| Compound | Symmetry | Theory | Result |
|---|---|---|---|
| La₂ZnCoO₆ | R-3 | r²SCAN+U | La 5d electron count per atom (filled states) 1.1; mean energy of the filled lanthanum 5d states measured from the valence band edge -2.60 eV; La 4f electron count per atom (filled states) 0.2; mean energy of the filled lanthanum 4f states measured from the valence band edge -1.74 eV; Zn 3d electron count per atom (filled states) 9.9; mean energy of the filled zinc 3d states measured from the valence band edge -4.73 eV |
| RbKAuAs | Ama2 | r²SCAN+rVV10 | Rb 4p electron count per atom (filled states) 6.0; mean energy of the filled rubidium 4p states measured from the valence band edge -12.03 eV; K 3p electron count per atom (filled states) 6.0; mean energy of the filled potassium 3p states measured from the valence band edge -14.95 eV; Au 5d electron count per atom (filled states) 9.7; mean energy of the filled gold 5d states measured from the valence band edge -3.80 eV |